Computed values

## non-crystalline Y2Si2O7, reaction Y-O + NH3 → Y-NH2 + H-O of one molecule with one Y-O bond, single 2.26 Å Y–O bond, a low-TS, low-product choice, attacked Y linked to 8 O, leaving O linked to 1 Si and 2 Y at angles of 98° and 141° to the bond
rev-vdW-DF2 on r2SCAN+rVV10 geometries results
remark: the same calculation in r2SCAN+rVV10 missed its lab check on reaction energies; a learned potential made the glass; other bonds change too; the search is unsure in glasses with a metal; the attacked bond doesn't fully break
net reaction energy E_rxn (reference: molecule in vacuum and empty glass matrix, negative values favorable): -0.36 eV

## amorphous InGaZnO4 surface model (OH coverage = 6.9 nm⁻²), loss peak (mostly the symmetric C-H stretch of CH3 bonded to Sn) in the infrared difference spectrum (after less before, reacting groups only, field normal to the surface, 20 cm-1 line width) of the step O-SnMe3* + H2O → O-SnMe2(OH)* + CH4 (earlier: SnMe4 binds at O-H and loses Me as CH4), 1.2 nm² supercell
r2SCAN+rVV10 results
remark: not checked against measurements; one small patch, and a learned potential made the glass; the product may have lower forms
IR int. loss (normalized per cell, height-matched single line): 5.6 km/mol

## sapphire (Al2O3), substitutional Ga on the Al site neighboring substitutional La on the Al site, most stable geometry for each charge state
r2SCAN results
remark: the supercell may bias an open shell's anisotropy; not checked against measurements
lowest of the three principal elastic dipole components, charge +1, Fermi level pinned to the VBM (positive = lattice dilation): 29.2 eV
intermediate principal double-force moment of the defect (elastic dipole, positive = expansive), charge +1, Fermi level at the top of the valence band: 34.3 eV
maximum eigenvalue of the elastic dipole tensor Pij for q = +1 and EF = E_VBM (positive = expansive): 37.2 eV

## the gas-phase protolysis Al(C2H5)(CH3O)2 + CH3OH → Al(CH3O)3 + C2H6
CCSD(T)//ωB97X-D3(BJ) results
ΔrH(298 K): -138.8 kJ/mol

## monoclinic O2Zr (space group P21/c, #14), substitutional Ti on the Zr site, net spin moment: 1 μB for charge -1, 2 μB for charge -2
DD-r2SCAN results
remark: from an extrapolated curve; such values missed their lab check
Franck–Condon shift dFC in charge state -2, from the geometry of charge state -1: 0.81 eV
electron–phonon coupling strength (Huang–Rhys factor) in charge state -2, from the geometry of charge state -1: 13

## α-cristobalite SiO2(101) with 4.9 Q³ silanols/nm², C atom (in C6H17N3Zr; bonded to 3 H and N; one of 5 alike) of the adsorbed product of the step O-Zr(NMe2)3* + H → O-Zr(NMe2)2(NMeCH2)* + H2 (earlier: Zr(NMe2)4 binds at O-H and loses NMe2 as HNMe2), surface coverage 0.61 nm⁻²
PBEsol ΔSCF on r2SCAN+rVV10 geometries results
remark: its lab check passed, but had no case like this; the product may have lower forms
C 1s binding energy (referenced to the vacuum level of the adsorbate-free surface, calibrated to one measured line): 290.76 eV

## planar-constrained hexagonal h-GaN with 16.7% of the cations replaced by Ca and 16.7% by Si, pinned to the wurtzite polymorph's (0001) surface mesh, biaxial in-plane strain of -2%, cation disorder from a single Ga32Ca8Si8N48 SQS
r2SCAN+rVV10 results
effective coordination number of Ga: 3.3
mean bond length around Ga: 1.892 Å
effective coordination number of Ca: 4.5
mean bond length around Ca: 2.325 Å
effective coordination number of Si: 3.7
mean bond length around Si: 1.741 Å

## In-Ga-O in the amorphous phase (In:Ga at. ratio 2:1), O atom (neighbours In at 2.11 Å (which has 6 O), In at 2.13 Å (5 O), In at 2.23 Å (5 O), In at 2.25 Å (6 O)), non-defective cell, melt-quench realization 5, spectrum broadened by 1 eV, photon energies calibrated using the experimental ZnO peak
r2SCAN with a full core hole results
remark: such values missed their lab check; a learned potential made the glass
onset energy of the oxygen K-edge NEXAFS spectrum at the 0.25 Mb level: 531.69 eV
intensity-weighted mean energy of the O K-edge absorption (528–548 eV): 538.50 eV
oxygen K-edge absorption peak energy (1st of 2 peaks): 533.2 eV
E_peak (O K-edge XAS, 2nd of 2 peaks): 539.7 eV

## fourth transition state in the aqueous cleavage of the Si-N bond of Si(NH2)2(OH)-NHSiH3 (a cluster model of silicon nitride) by acid hydrolysis with H3O⁺, 2 further explicit waters, etchant at 1 mol/L, associative path; at this point: 2 H transfers
B3LYP-D4/C-PCM results
r(Si–N_leaving): 1.877 Å
magnitude of the imaginary vibrational frequency: 1074 cm⁻¹

## Al3Cu2 (space group P-3m1, #164), aluminum atoms randomly occupying copper lattice sites, 15% of Cu sites, equivalent to 6.0 per 100 total lattice sites
PBEsol results
remark: a cell changed shape, which a film might not allow; it may no longer have this structure
RMS atomic displacement from lattice sites: 0.25 Å
largest eigenvalue of the strain tensor relative to the volume-matched perfect crystal, in any cell, accurate to within 2 points: 10.2 %

## SnF4(001), reaction Sn(Me2amd)* + F* + H(Me2amd)(g) → Sn(Me2amd)2* + HF(g) (Me2amd = N,N'-dimethylacetamidinate) at a top Sn atom (originally bonded to 6 F), 1.65 nm² cell
r2SCAN+rVV10 results
remark: not checked against measurements
reaction energy for uptake of the ligand: -0.13 eV

## O vacancy with 2 neighboring O replaced by 2 N, near the a-HfO2/a-In2O3 interface, 1.3 Å into the a-In2O3 from interface 1
TASK results
remark: one site in one model; one charge is only metastable; the defect moves or rebonds away from this site; a nearby site is lower; a lower state of another sort isn't counted; an unsure charge correction; the same calculation in HSE06 missed its lab check
+5/+4 CTL referenced to the VBM of amorphous In2O3: 3.21 eV

## individual Se atom on a defect-free, free-standing trigonal prismatic (1H) WS2 monolayer
transition-state theory on rev-vdW-DF2 on r2SCAN+rVV10 geometries results
remark: not checked against measurements; bonds of the sheet break open; new bonds form within the sheet; the atom probably desorbs more easily than it passes; rough, by a factor of ten or more; no tunnelling
lg(k_cross/s⁻¹) for the barrier through the sheet (from the landing site, 25 °C): -109.3
lg(k_cross/s⁻¹) for the barrier through the sheet (from the landing site, 400 °C): -41.9

## monoclinic HfO2, substitutional Mg on the Hf site neighboring substitutional Ti on the Hf site, N↑ − N↓ equivalent to 0 μB at q = 0 and 1 μB at q = -1, higher-lying local minimum at q = -1
r2SCAN results
remark: one charge is never the lowest (negative U); this method missed its lab check
E(0/−1) - E_VBM: 0.88 eV
E_CBM - E(0/−1): 3.71 eV

## bare (110) facet of RuO2, etch step NF3(g) → F (on 1 Ru) + NF2 (on 1 Ru) (NF3 breaking its N-F bond), surface unit cell of 1.18 nm²
transition-state theory on RPBE//r2SCAN+rVV10 results
remark: not checked against measurements; its electronic state is in doubt; r2SCAN+rVV10's magnetism here may be an artefact
log10 of the gas-surface reaction rate per open site in s⁻¹ at 1 Torr and 600 °C, gas phase as the initial state: -1.0

## Si-doped AlP (F-43m, 6.25% of Al sites substituted, 1.5×10²¹ cm⁻³), periodic dopants in charge state q = 0, undoped lattice parameters from r2SCAN, w/o SOC
LAK on r2SCAN geometries results
remark: the same calculation in HSE06 missed its lab check
optical effective mass for the same electron doping modeled by a rigid Fermi-level shift in the undoped host: 0.484 m₀
bare plasma energy for the same number of electrons in the rigid bands of the undoped host: 2.08 eV